Simulation summary

Formula  Case  Method  Remark  Result
SiH2Cl2 adsorbed on Si-terminated tetragonal WSi2(112) precovered with 14.5 F per nm²  1.24 nm² cell  r²SCAN+rVV10//rev-vdW-DF2  the same calculation in rev-vdW-DF2 missed its lab check on clean surfaces; the surface itself rearranges; the layer rearranges into a lower form than its reference; the layer has a lower arrangement that the search missed; may include a further rebuilding of the surface  adsorbate binding energy (negative = attractive) -0.39 eV; ΔΔE_ads vs. clean surface (positive = weaker binding) 0.00 eV
W(NtBu)2(NMe2)2 adsorbed on bare rutile TiO2(110)  molecular adsorption, coverage 0.65 nm⁻²  rev-vdW-DF2//r²SCAN+rVV10  not checked against measurements; partly dissociated, with a bond stretched by over 18%; depends on the slab's thickness; at best metastable, as a reacted form is lower in r2SCAN+rVV10  electronic adsorption energy ΔE_ads, exothermic negative -1.51 eV